DFT results

r2SCAN run on LaRhCuAl2 [P4/nmm, tetragonal] finished: spectral width of the hyperbolic regime = 0.00 eV, average imaginary part of the interband relative permittivity (800–2500 nm) = 39
r2SCAN+rVV10 run on SrSnF4 [P4/nmm, tetragonal] finished: CBM effective mass = 0.67 mₑ
r2SCAN run on LaFe2Al10 [Cmcm] finished: heat of formation = -0.29 eV/atom
r2SCAN+U run on Li2Cu2O(SO4)2 [P4_2/m, tetragonal] finished: zz component of the Cu electric-field-gradient tensor in its principal axis system = -14.5 ×10²¹ V/m², (V_xx − V_yy)/V_zz at the Cu site = 0.08, Cu NQCC (absolute value) = 76.9 MHz, highest Cu NQR frequency = 38.5 MHz, zz component of the S electric-field-gradient tensor in its principal axis system = -0.82 ×10²¹ V/m², (V_xx − V_yy)/V_zz at the S site = 0.92
r2SCAN run on YScZn2Sn2 [P63/mmc] finished: zz component of the Y electric-field-gradient tensor in its principal axis system = 0.36 ×10²¹ V/m², (V_xx − V_yy)/V_zz at the Y site = 0.00, zz component of the Sc electric-field-gradient tensor in its principal axis system = 0.13 ×10²¹ V/m², (V_xx − V_yy)/V_zz at the Sc site = 0.00, Sc NQCC (absolute value) = 0.682 MHz, highest Sc NQR frequency = 0.146 MHz
r2SCAN run on Sc5As2Se [Pnma, orthorhombic] finished: average Bader volume of Sc = 13.1 Å3, average Bader volume of As = 30.8 Å3, average Bader volume of Se = 28.5 Å3
r2SCAN run on LaZrRh [P4/nmm, tetragonal] finished: ε′(633 nm) = 1.6, imaginary part of the relative permittivity at 633 nm = 17
r2SCAN run on PuOs2 [Fd-3m, cubic] finished: Fermi-level DOS projected onto Pu 6d orbitals (per eV per Pu atom) = 0.22, Fermi-level DOS projected onto Pu 5f orbitals (per eV per Pu atom) = 3.50, Fermi-level DOS projected onto Os 5d orbitals (per eV per Os atom) = 0.90
r2SCAN run on Ni5Pd [Cmmm, orthorhombic] finished: 3d orbital population per Ni atom (occupied states) = 8.8, E_F-referenced center of mass of the occupied Ni 3d partial DOS = -2.27 eV, 4d orbital population per Pd atom (occupied states) = 9.3, E_F-referenced center of mass of the occupied Pd 4d partial DOS = -3.77 eV
r2SCAN run on NbCoRhPt [Pmmm, orthorhombic] finished: heat of formation = -0.49 eV/atom
r2SCAN shifted to the HSE06 gap+SOC run on SrBiO(BO3) [P21/c] finished: refractive index along the b axis at 589 nm = 1.99, refractive index at 589 nm normal to the bc plane = 2.01, c-axis refractive index at 589 nm = 2.09
HSE06 run on EuPdSbO6 [P-31c, trigonal] finished: calculated smallest direct band-gap energy E_g,dir = 2.86 eV
r2SCAN run on KNaRhO3 [C2/m, monoclinic] finished: μ_Rh = 0.49 μB
r2SCAN run on Y2NbRh5Zn2 [P4/mbm, tetragonal] finished: 450 nm reflectance = 45 %, 550 nm reflectance = 54 %, 633 nm reflectance = 58 %, 650 nm reflectance = 58 %
r2SCAN+rVV10 run on RbUTiTe5 [Pmma, orthorhombic] finished: minimum Ti–Te interatomic distance = 2.77 Å, Te–Te nearest-neighbor distance = 3.06 Å, minimum U–Te interatomic distance = 3.08 Å, minimum Rb–Te interatomic distance = 3.86 Å
r2SCAN run on Cr2MnRu [P4mm, tetragonal] finished: product of resistivity and electron mean free path along the least favourable axis = 61.9 ×10⁻¹⁶ Ω m², spin polarization of the current = 1 %
r2SCAN run on Ni3Ir2Pt2 [C2/m, monoclinic] finished: N(E_F) including spin-orbit coupling = 1.19 per eV per atom, cohesive energy with SOC = 5.25 eV/atom
r2SCAN shifted to the HSE06 gap run on Ba2LaNbO6 [R-3, rhombohedral] finished: direct-transition absorption onset at α = 1 × 10⁴ cm⁻¹ = 4.88 eV, calculated absorption onset relative to the band gap = 0.20 eV, direct-transition absorption onset at α = 10 × 10⁴ cm⁻¹ = 5.44 eV, coefficient of direct absorption for 589 nm light = 0.00 per μm, η_max of an ideal 0.5 μm thick solar cell (direct transitions only) = 0.0 %
r2SCAN run on La5Pb4 [Pnma, orthorhombic] finished: Pb–Pb nearest-neighbor distance = 3.18 Å, minimum La–Pb interatomic distance = 3.28 Å
r2SCAN run on HfTiCu4Al2 [P4/mmm, tetragonal] finished: calculated E_g (with SOC) = 0.00 eV
r2SCAN run on Ta4AuZnC2 [P-6m2, hexagonal] finished: heat of formation = -0.47 eV/atom
r2SCAN shifted to the HSE06 gap run on Sr2Ga2SiO7 [P2_1, monoclinic] finished: long-wavelength refractive index = 1.70, ε_inf = 2.87, index of refraction at 589 nm = 1.71, Δn (long-wavelength limit) = 0.020, optical birefringence at 589 nm = 0.021, Abbe no. = 54
r2SCAN run on Fe2CoPdN [P4/mmm, tetragonal] finished: small-sphere absorption in water over the 400–700 nm range = 14 μm²/μm³, small-sphere absorption in water over the 700–1350 nm range = 4.7 μm²/μm³
r2SCAN+rVV10 run on HfTeS [P3m1, trigonal] finished: small-sphere absorption in water over the 400–700 nm range = 19 μm²/μm³, small-sphere absorption in water over the 700–1350 nm range = 1.5 μm²/μm³